DFT results

Q: What does r²SCAN give for ordered Zr0.25Ti0.75O2 (space group Cm)?
A: The energy of mixing from TiO2 and ZrO2 in the C2/m structure is 16.33 meV/atom.

Q: What does optB88-vdW give for ZrTiO4 (space group Cm) (remark: doubtful: it includes the strain energy of another functional's geometry)?
A: The energy of mixing from TiO2 and ZrO2 in the C2/m structure is 27.90 meV/atom.